Compound	Space group	Method	Bulk modulus [GPa]
In2Al2AsSb3	Amm2	MACE-MPA-0 (machine-learned potential)	47